rev-vdW-DF2 predicts that Nb$_{4}$Cl$_{16}$F$_{4}$(s) (molecular crystal, SG P-1, 1 f.u./primitive cell) has an average length of the Nb–Cl bonds of 2.293 angstrom, an average length of the Nb–F bonds of 2.095 angstrom, a nearest Cl–Cl distance between neighbouring molecules of 3.45 angstrom, a shortest intermolecular Cl···F distance of 4.10 angstrom and a shortest intermolecular Nb···Cl distance of 4.37 angstrom.